Computed values

| crystal | case | theory | remark | result |
|---|---|---|---|---|
| amorphous Al2O3 with 7.2 OH per nm² | MoOCl4 adsorbed on a full inhibitor layer of butylphosphonic acid (bound by BuPO3H2 + OH* → PC4H10O3* + H2O; 5.4 per nm²), less one molecule per cell,, 1.11 nm² cell | r2SCAN+rVV10 | one patch of a glass that a learned potential made; the reference layer relaxed to a lower form; the slab has a lower form | shortest distance from the molecule's Cl to an inhibitor's H 2.42 Å; height of the precursor Mo atom above the topmost heavy atom of the undisturbed layer -1.1 Å; adsorbate net charge from Bader analysis -0.03 e |
| bare W(110) | trichloro(cyclopentadienyl)hafnium adsorbed on a full inhibitor layer of acetylacetone (enol) (bound by Hacac → C5H7O2* + ½ H2; 2.7 per nm²), 1.48 nm² cell | r2SCAN+rVV10 | - | shortest distance from the molecule's Cl to an inhibitor's H 2.83 Å; height of the precursor Hf atom above the topmost heavy atom of the undisturbed layer 3.5 Å; adsorbate net charge from Bader analysis 0.00 e |
| bare TiN(100) | MoCl5 adsorbed on a full inhibitor layer of butylphosphonic acid (bound by BuPO3H2 → PC4H10O3* + ½ H2; 5.6 per nm²), less one molecule per cell,, 1.78 nm² cell | r2SCAN+rVV10 | the adsorbed precursor is ionized, so this holds only at about one per cell | shortest distance from the molecule's Cl to an inhibitor's H 2.55 Å; height of the precursor Mo atom above the topmost heavy atom of the undisturbed layer 1.0 Å; adsorbate net charge from Bader analysis -0.74 e |
| hydroxylated m-ZrO2(-111) slab carrying 4.5 bridging OH per nm² | MoCl5 adsorbed on a full inhibitor layer of bis(dimethylamino)dimethylsilane (bound by SiMe2(NMe2)2 + H* → SiC4H12N* + C2H7N; 2.3 per nm²), lateral cell area: 1.33 nm² | r2SCAN+rVV10 | the reference layer relaxed to a lower form | shortest distance from the molecule's Cl to an inhibitor's H 2.81 Å; height of the precursor Mo atom above the topmost heavy atom of the undisturbed layer 2.8 Å; adsorbate net charge from Bader analysis -0.09 e |
| bare (110) face of molybdenum | MoCl5 adsorbed on a full inhibitor layer of pinacolborane (bound by HBpin → BC6H12O2* + ½ H2; 2.6 per nm²), lateral cell area: 1.54 nm² | r2SCAN+rVV10 | the adsorbed precursor is ionized, so this holds only at about one per cell | shortest distance from the molecule's Cl to an inhibitor's H 2.59 Å; height of the precursor Mo atom above the topmost heavy atom of the undisturbed layer 2.8 Å; adsorbate net charge from Bader analysis -0.88 e |
| a-TiO2 with an OH site density of 4.1 sites/nm² | HfCl4 adsorbed on a full inhibitor layer of butylphosphonic acid (bound by BuPO3H2 + OH* → PC4H10O3* + H2O; 3.4 per nm²), lateral cell area: 1.46 nm² | r2SCAN+rVV10 | one patch of a glass that a learned potential made | shortest distance from the molecule's Cl to an inhibitor's H 1.93 Å; shortest distance from the molecule's Hf to an inhibitor's O 2.10 Å; height of the precursor Hf atom above the topmost heavy atom of the undisturbed layer -1.6 Å; adsorbate net charge from Bader analysis -0.07 e |
| bare (111) face of copper | Si2Cl6 adsorbed on a full inhibitor layer of butanethiol (bound by BuSH → C4H9S* + ½ H2; 6.1 per nm²), lateral cell area: 1.48 nm² | r2SCAN+rVV10 | - | shortest distance from the molecule's Cl to an inhibitor's H 2.89 Å; height of the precursor Si atom above the topmost heavy atom of the undisturbed layer 3.9 Å; adsorbate net charge from Bader analysis 0.00 e |
| bare (0001) face of cobalt | MoCl5 adsorbed on a full inhibitor layer of acetic acid (bound by AcOH → C2H3O2* + ½ H2; 6.8 per nm²), lateral cell area: 1.47 nm² | r2SCAN+rVV10 | the adsorbed precursor is ionized, so this holds only at about one per cell | shortest distance from the molecule's Cl to an inhibitor's H 2.66 Å; height of the precursor Mo atom above the topmost heavy atom of the undisturbed layer 3.3 Å; adsorbate net charge from Bader analysis -0.78 e |
| bare Ru(0001) | MoCl5 adsorbed on a full inhibitor layer of butylphosphonic acid (bound by BuPO3H2 → PC4H10O3* + ½ H2; 5.7 per nm²), 1.57 nm² cell | r2SCAN+rVV10 | the adsorbed precursor is ionized, so this holds only at about one per cell; the reference layer relaxed to a lower form | shortest distance from the molecule's Cl to an inhibitor's H 2.75 Å; height of the precursor Mo atom above the topmost heavy atom of the undisturbed layer 1.8 Å; adsorbate net charge from Bader analysis -0.70 e |